Simulation summary

formula  case  functional  remark  mean bond length of F bound to 1 cation (at the surface) [Å]  mean Bader charge of F bound to 1 cation (at the surface) [e]  mean bond length of O bound to 3 cations (at the surface) [Å]  mean Bader charge of O bound to 3 cations (at the surface) [e]  mean bond length of OH bound to 2 cations (at the surface) [Å]  mean Bader charge of OH bound to 2 cations (at the surface) [e]
free-standing GeO$_2$ in the rutile structure (P42/mnm, (110) slab, thickness = 4 cation layers)  cell: 2×1, cell area: 36 Å², HF uptake: 2 per face per cell  r2SCAN+rVV10  not checked against measurements  1.78  -0.73  1.89  -1.29  1.93  -0.58